{"formula": "Ni2In3", "sg": "P-3m1", "xc": "RPBE + Boltzmann transport", "remark": "the same calculation in r2SCAN missed its lab check", "phonon-limited resistivity at 373 K (along a) [μΩ cm]": 10.6, "phonon-limited resistivity at 373 K (along c) [μΩ cm]": 16.0, "phonon-limited resistivity at 373 K (averaged over directions) [μΩ cm]": 12.0}